Computed values

Calculations on monoclinic HfSeS (space group P2$_1$/m) (at 300 K) with r2SCAN+rVV10 yield a median speed (heat carriers along the best direction) of 2.2 km/s and a median lifetime (heat carriers along the best direction) of 19 ps.